hexagonal Ba<sub>3</sub>Ca [P-6m2, No. 187], (11-20) surface, slab thickness = 4.2 Å / WC (remark: doubtful: it includes the strain energy of another functional's geometry) / E<sub>surf</sub>: 0.42 J/m²
orthorhombic zinc monoxide (ZnO) [Pnma, No. 62], (100) surface, slab thickness = 8.5 Å / PBEsol / E<sub>surf</sub>: 0.73 J/m²
monoclinic Pb<sub>3</sub>Sn<sub>2</sub>S<sub>2</sub>Te<sub>3</sub> [Cm, No. 8], (010) surface, slab thickness = 6.5 Å / LDA (remark: doubtful: it includes the strain energy of another functional's geometry) / E<sub>surf</sub>: 0.50 J/m²
orthorhombic Zr<sub>2</sub>O [Pnnm, No. 58], (010) surface, slab thickness = 8.5 Å / HSE06 (remark: doubtful: it includes the strain energy of another functional's geometry) / E<sub>surf</sub>: 2.62 J/m²
orthorhombic TiAu<sub>2</sub>Zn<sub>2</sub> [Cmcm, No. 63], (110) surface, slab thickness = 8.2 Å / r2SCAN+SOC / E<sub>surf</sub>: 1.43 J/m²
hexagonal Mg<sub>3</sub>Pd [P6<sub>3</sub>/mmc, No. 194], (11-20) surface, slab thickness = 9.2 Å / PBEsol / E<sub>surf</sub>: 0.95 J/m²
tetragonal ThAsS [P4/nmm, No. 129], (100) surface, slab thickness = 7.9 Å / PBEsol / E<sub>surf</sub>: 1.07 J/m²
monoclinic Y<sub>6</sub>ZnSe<sub>5</sub> [C2/m, No. 12], (010) surface, slab thickness = 18.2 Å / HSE06 (remark: doubtful: it includes the strain energy of another functional's geometry) / E<sub>surf</sub>: 0.87 J/m²